DFT results

We ran B2GP-PLYP-D3(BJ)//ωB97X-D3(BJ) on the gas-phase dissociative electron attachment e⁻ + MoH(CO)4 → MoH(CO)3⁻ + CO (remark: not checked against measurements) and found that its thermodynamic threshold energy at 0 K is -1.59 eV. We ran CCSD(T)//ωB97X-D3(BJ) on electron-induced heterolytic cleavage of gas-phase PtBr into the Pt cation and the Br anion (remark: not checked against measurements) and found that its thermodynamic threshold energy at 0 K is 8.44 eV. We ran ωB97M-V//ωB97X-D3(BJ) on the gas-phase dissociative ionization e⁻ + Ir(EtCp)(cod) → Ir(EtCp)⁺ + cod + 2 e⁻ (cod: 1,5-cyclooctadiene) (remark: not checked against measurements) and found that its thermodynamic threshold energy at 0 K is 11.39 eV. We ran r²SCAN-D4//ωB97X-D3(BJ) on the gas-phase ion-pair formation e⁻ + Ti(iPr)Cl3 → TiCl3⁻ + iPr⁺ + e⁻ (remark: not checked against measurements) and found that its thermodynamic threshold energy at 0 K is 7.63 eV. We ran ωB97M-V//ωB97X-D3(BJ) on the gas-phase ion-pair formation e⁻ + GeH2I2 → GeHI2⁺ + H⁻ + e⁻ (remark: not checked against measurements) and found that its thermodynamic threshold energy at 0 K is 10.07 eV. When the gas-phase dissociative ionization e⁻ + SiH3CH2SiH2Me → SiH3CHSiH2CH3 + H⁺ + 2 e⁻ (parent molecule: 1,3-disilabutane) is calculated with r²SCAN-D4//ωB97X-D3(BJ) (remark: not checked against measurements), the thermodynamic threshold energy at 0 K is 17.59 eV. When the gas-phase electron-impact ion-pair formation e⁻ + (ZnBr$_{2}$)2 → ZnBr$_{2}$⁺ + ZnBr$_{2}$⁻ + e⁻ is calculated with B2GP-PLYP-D3(BJ)//ωB97X-D3(BJ) (remark: not checked against measurements), the thermodynamic threshold energy at 0 K is 10.50 eV. When the gas-phase dissociative electron attachment e⁻ + IMe → C4H5N2⁻ (SMILES C[N+]1=[C-][N]C=C1) + CH3 (parent molecule: 1,3-dimethylimidazol-2-ylidene) is calculated with PBE0-D3(BJ)//ωB97X-D3(BJ) (remark: not checked against measurements), the thermodynamic threshold energy at 0 K is 1.55 eV. When the gas-phase dissociative electron attachment e⁻ + C3F8 → i-C3F7 + F⁻ (parent molecule: octafluoropropane) is calculated with ωB97M-V//ωB97X-D3(BJ) (remark: not checked against measurements), the thermodynamic threshold energy at 0 K is 1.66 eV. We ran CCSD(T)//ωB97X-D3(BJ) on the gas-phase dissociative ionization e⁻ + GaBrI → GaBr + I⁺ + 2 e⁻ (remark: not checked against measurements) and found that its thermodynamic threshold energy at 0 K is 11.11 eV. When the gas-phase EI fragmentation pathway CrO$_{2}$Cl(NH$_{2}$) + e⁻ → CrOCl(NH$_{2}$) + O⁺ + 2e⁻ is calculated with r²SCAN-D4//ωB97X-D3(BJ) (remark: not checked against measurements; the double hybrid and the other functionals disagree), the thermodynamic threshold energy at 0 K is 18.86 eV. We ran CCSD(T)//ωB97X-D3(BJ) on the gas-phase dissociative electron attachment e⁻ + H2NCH2CH2NH2 → NH2CH2CH2⁻ + NH2 (parent molecule: ethylenediamine) (remark: not checked against measurements) and found that its thermodynamic threshold energy at 0 K is 3.35 eV. We ran B2GP-PLYP-D3(BJ)//ωB97X-D3(BJ) on the gas-phase ion-pair formation e⁻ + SnHBr3 → SnHBr2⁺ + Br⁻ + e⁻ (remark: not checked against measurements) and found that its thermodynamic threshold energy at 0 K is 7.84 eV. We ran PBE0-D3(BJ)//ωB97X-D3(BJ) on the gas-phase dissociative ionization e⁻ + SiMe2Cl → SiMeCl⁺ + CH3 + 2 e⁻ (remark: not checked against measurements) and found that its thermodynamic threshold energy at 0 K is 10.94 eV. We ran ωB97M-V//ωB97X-D3(BJ) on the gas-phase ion-pair formation e⁻ + MoCl(PMe3) → MoCl⁻ + PMe3⁺ + e⁻ (remark: not checked against measurements; a ground state's spin is unsure) and found that its thermodynamic threshold energy at 0 K is 8.26 eV. When the gas-phase EI fragmentation pathway TaCl$_{4}$Br + e⁻ → TaCl$_{3}$Br + Cl⁺ + 2e⁻ is calculated with B2GP-PLYP-D3(BJ)//ωB97X-D3(BJ) (remark: not checked against measurements), the thermodynamic threshold energy at 0 K is 16.60 eV.